Simulation summary

Formula & Case & Functional & Remark & Stable charge from the valence band maximum to the conduction band minimum of GaN [e] \\
\hline
Al on Ga's site near the interface of Al2O3 on GaN(0001) & 0.8 Å into the GaN from interface 1, the Ga face, (0001), of GaN against Al2O3, at a site bonded to 3 N + 1 O & HSE06 & one site in one model; shallow levels aren't counted & 0.00 \\
an O vacancy with added 2 F near the interface of SiO2 on the polar faces of GaN & 1.4 Å into the amorphous SiO2 from interface 2, the N face, (000-1), of GaN against SiO2 & r2SCAN & one site in one model; shallow levels aren't counted & 0.00 \\